With r²SCAN on HSE06 geometries, we obtain for the complex formed by Fe at the Ga position and Sc at the Ga position in wurtzite GaN (charge +1, spin 2, about C1 symmetry, nucleus: Ga with 4 N at 1.92 to 1.98 Å, 3.23 Å from the atom with the most spin) (remark: the isotropic part lacks core polarization; in a test radical the isotropic part was over 25% off the all-electron value) a Fermi contact term for ⁶⁹Ga of 16.2 MHz and a ⁶⁹Ga anisotropic hyperfine parameter b (A∥ = a + 2b) of 2.01 MHz.